First-principles data

Q: What does r2SCAN+rVV10 with HSE06 band edges give for a NaI(100)/MnTe(10-10) stack?
A: The VBO (NaI − MnTe) is -0.938 eV and the CBO (NaI − MnTe) is 2.47 eV.

Q: What does r2SCAN+rVV10 with HSE06 band edges give for a CdO(100)/trigonal GeO2(01-11) stack, coincidence cell 2?
A: The VBO (CdO − GeO2) is 2.05 eV and the CBO (CdO − GeO2) is -2.50 eV.

Q: What does r2SCAN+rVV10 with HSE06 band edges give for a LiCl(100)/SrO(100) stack?
A: The VBO (LiCl − SrO) is -0.371 eV and the CBO (LiCl − SrO) is 2.75 eV.

Task: estimate the r2SCAN+rVV10 with HSE06 band edges result for P42/mnm MgF2(110) on C2/c Y2SiO5(10-1).
Answer: VBO (MgF2 − Y2SiO5) -3.67 eV and CBO (MgF2 − Y2SiO5) -0.594 eV

Q: What does r2SCAN+rVV10 with HSE06 band edges give for a KCl(100)/Gd2Ti2O7(100) stack (remark: 4f levels left out)?
A: The VBO (KCl − Gd2Ti2O7) is -0.705 eV and the CBO (KCl − Gd2Ti2O7) is 1.40 eV.

Q: What does r2SCAN+rVV10 with HSE06 band edges give for a MgBe2N2(0001)/ZnP2(001) stack?
A: The VBO (MgBe2N2 − ZnP2) is -0.731 eV and the CBO (MgBe2N2 − ZnP2) is 2.57 eV.

Task: estimate the r2SCAN+rVV10 with HSE06 band edges result for a MgF2(100)/KF(100) stack.
Answer: VBO (MgF2 − KF) -0.981 eV and CBO (MgF2 − KF) 0.251 eV

Task: estimate the r2SCAN+rVV10 with HSE06 band edges result for a HgCdTe2(100) [zincblende (110)]/GeAsSe(001) stack.
Answer: VBO (HgCdTe2 − GeAsSe) 0.894 eV and CBO (HgCdTe2 − GeAsSe) -0.951 eV